First-principles data

the conversion of adsorbed TiBr₄ and adsorbed SiH₃ into adsorbed TiBr₃ and adsorbed SiH₃Br on Si-terminated C54-TiSi₂(111) was studied in rev-vdW-DF2, where its Ti-Br distance in the transition state (breaking bond) equals 3.61 Å, its Br-Si distance in the transition state (forming bond) equals 3.06 Å, its magnitude of the transition state's imaginary frequency (rigid slab) equals 22 cm-1, its net Bader charge on the adsorbate in the transition state equals -1.04 e and its zero-point correction to the forward barrier equals 0.00 eV.
Within PBEsol, randomly distributed Al_Cu substitutional defects in cubic copper [Fm3̄m, No. 225] (2.9 for every 100 atomic sites of the perfect crystal) is found to have a shortest distance from Al to the nearest Al of 2.70 Å, a shortest distance from Al to the nearest Cu of 2.47 Å and a shortest distance from Cu to the nearest Cu of 2.48 Å.
Within scalar-relativistic LDA, an isolated pair of neutral K and Ca atoms (lowest electronic state found, head-on collision, by centre-of-mass energy) (remark: not checked against measurements) is found to have a distance of closest approach (at 1 eV) of 2.616 Å, a distance of closest approach (at 3 eV) of 2.090 Å, a distance of closest approach (at 10 eV) of 1.662 Å, a distance of closest approach (at 30 eV) of 1.326 Å, a distance of closest approach (at 100 eV) of 0.972 Å and a distance of closest approach (at 300 eV) of 0.723 Å.
The initial uptake of HfCl4 after the inhibitor bis(dimethylamino)dimethylsilane (100 Pa; a full layer wherever it stays) on bare Cu(111) vs. β-Si₃N₄(0001), σ(OH) = 6.0 nm⁻², σ(NH) = 6.0 nm⁻² (precursor supplied at 10 Pa) was studied in transition-state theory on optB88-vdW//r2SCAN+rVV10 (no better than guessing on published processes) (remark: r2SCAN+rVV10 missed its lab check on sticking probabilities; first steps on ideal surfaces, not a film's selectivity; the limits are for a further step that takes 1 s or no time; the slab has a lower form; this approach missed its lab check on selectivity; uptake on hydroxylated Si3N4 may be too low), where its lower limit of log10 of the uptake rate on Cu(111) over that on hydroxylated Si3N4 (150 °C) equals 3.9, its lower limit of log10 of the uptake rate on Cu(111) over that on hydroxylated Si3N4 (250 °C) equals 1.1, its lower limit of log10 of the uptake rate on Cu(111) over that on hydroxylated Si3N4 (350 °C) equals -0.9, its upper limit of log10 of the uptake rate on Cu(111) over that on hydroxylated Si3N4 (150 °C) equals 12.0, its upper limit of log10 of the uptake rate on Cu(111) over that on hydroxylated Si3N4 (250 °C) equals 10.6 and its upper limit of log10 of the uptake rate on Cu(111) over that on hydroxylated Si3N4 (350 °C) equals 9.7.
gaseous Mn(O2CH)2 (name: bis(formato)manganese) was studied in binary-encounter-Bethe (BEB) theory on Hartree-Fock orbitals with an ωB97M-V threshold (remark: not checked against measurements; Hartree-Fock's electronic state may differ from DFT's), where its total electron-impact ionization cross section at 12 eV equals 0.206 Å², its total electron-impact ionization cross section at 15 eV equals 0.905 Å², its total electron-impact ionization cross section at 20 eV equals 2.67 Å², its total electron-impact ionization cross section at 30 eV equals 6.21 Å², its total electron-impact ionization cross section at 50 eV equals 9.83 Å² and its total electron-impact ionization cross section at 70 eV equals 11.2 Å².
Within r2SCAN ΔSCF on r2SCAN+rVV10 geometries, a surface Al atom (bonded to 6 Ru and 3 Al, and to Zn of the adsorbate; 0.1 Å below the adsorbate-free surface's top heavy atom; one of 2 alike) beside intact adsorbed ZnEt2 on clean RuAl(110) surface (coverage 1.00 × 10¹⁴ cm⁻²) (remark: its lab check passed, but had no case like this; at best metastable, as a reacted form is lower) is found to have a core-level Al 2p3/2 binding-energy shift (relative to the substrate's own line) of -0.05 eV, an initial-state part of the Al 2p3/2 shift (relative to the substrate's own line) of 0.14 eV and a final-state (screening) part of the Al 2p3/2 shift (relative to the substrate's own line) of -0.19 eV.
an O vacancy near the interface of amorphous HfO2 on amorphous InGa3Zn2O8 (2.0 Å into the amorphous HfO2 from interface 1, at a site bonded to 3 Hf + 1 Zn) was studied in HSE06 (remark: one site in one model; one charge is only metastable; includes a wider rearrangement of the stack; a lower structure may be missing; this method missed its lab check; includes rebonding), where its mass-weighted displacement ΔQ between the charge states (+2/0) equals 20.9 amu^½ Å.
an As dangling bond with two Ga and one Al back bonds near the interface between Al₂O₃ and As-terminated GaAs(001) (1.0 Å into the GaAs from interface 2, the lower As-terminated (001) face of GaAs against Al2O3, total charge +1, reaction: As-H + H on an anion → bare As + H2) was studied in HSE06 + transition-state theory with a kT/h prefactor (remark: one path at one site in one model; the bonds that change differ from those named; an end point may not be fully relaxed; more than one step, with one saddle converged; not checked against measurements), where its log10 of the zero-point-corrected reverse rate per second (at 125 °C) equals -13.4 and its log10 of the zero-point-corrected reverse rate per second (at 400 °C) equals -2.4.
Within HSE06, a substitutional S impurity at the O site in monoclinic hafnium dioxide (O sublattice position coordinated by 3 Hf atoms, mean separation 2.08 Å, total spin magnetization 1 μB (charge state +1), 0 μB (charge state 0)) (remark: it has rearranged away from the named sites; one charge is never the lowest (negative U); the host also self-traps holes; such energies were too low in their lab check) is found to have a vertical emission energy if radiative (hole capture at charge 0) of 0.50 eV and a vertical photoionization energy (hole release from charge +1) of 2.99 eV.
Within r2SCAN ΔSCF on r2SCAN+rVV10 geometries, a C atom (bonded to H and 2 C, and to 2 Ir of the surface) of intact adsorbed (1,3-cyclohexadiene)(methylcyclopentadienyl)iridium on bare Ir(111) (coverage 0.98 per nm²) (remark: its lab check passed, but had no case like this; partly dissociated, with a bond stretched by over 18%) is found to have a core-level C 1s binding energy (from the Fermi level, calibrated to one measured line) of 284.74 eV.
Within rev-vdW-DF2//r2SCAN+rVV10, bis(2,4-dimethylpentadienyl)ruthenium adsorbed on Cu2O(100) with 5.6 bridging OH per nm² (a model of copper's native oxide) (1.43 nm² cell) (remark: not checked against measurements) is found to have a molecular adsorption energy (negative if bound) of -0.75 eV.
The etch step (*Ge)(*Si)SiCl2 + HCl(g) → (*Si)SiCl3 + *GeH (HCl breaking the Si-Ge back bond; once the site has reacted with 1 Cl2) on Si₀.₅Ge₀.₅(100)-(2×1), with one Cl on each dimer atom (1.22 nm² supercell) was studied in RPBE//r2SCAN+rVV10 (remark: r2SCAN+rVV10 missed its lab check on barriers; a lower path may exist; includes the strain of a crowded layer; one random arrangement of the alloy), where its activation barrier (from the adsorbed state) equals 2.28 eV, its transition-state energy (relative to the separated reactants) equals 2.34 eV and its overall barrier (largest rise from any state to a later one) equals 2.34 eV.
wurtzite Al0.75Sc0.25N with Hf on 6.25% of the cation sites and compensating vacancies on 2.08% of the cation sites ((0001) film at 0% biaxial strain, one quasi-random Al32Sc12Hf3N48 cell) was studied in PBEsol (remark: the same calculation in r2SCAN+rVV10 missed its lab check), where its electromechanical coupling kt² equals 23.8 %.
gaseous Ru(MeCp)2 (name: bis(methylcyclopentadienyl)ruthenium) was studied in ωB97X-D3(BJ), where its zero-point energy equals 6.183 eV.
HN(CH₃)₂* dissociation to N(CH₃)₂* + H* on the CoAl(110) surface exposing both Al and Co was studied in harmonic transition-state theory on RPBE//rev-vdW-DF2, where its log10 of the forward rate constant in s⁻¹ (200 °C) equals 2.6, its log10 of the forward rate constant in s⁻¹ (300 °C) equals 4.5, its log10 of the forward rate constant in s⁻¹ (400 °C) equals 5.8, its log10 of the backward rate constant in s⁻¹ (300 °C, per site at unit coverages) equals 2.6 and its log10 of the reaction probability per collision from the gas (300 °C) equals -11.2.
Within r2SCAN, an O atom (bonded to 3 In at 2.07 to 2.16 Å) in amorphous InGaZnO4 of low density (5.24 g/cm³) (defect-free, quenched sample 5) (remark: such values missed their lab check; a learned potential made the glass) is found to have a quadrupole coupling C_Q of ¹⁷O of 4.39 MHz and a field-gradient asymmetry η of 0.73.